the Ta3Mo/a-HfSiO4 interface was studied in r2SCAN with HSE06 band edges (remark: a learned potential made the glass; doubtful), where its hole barrier equals 4.605 eV.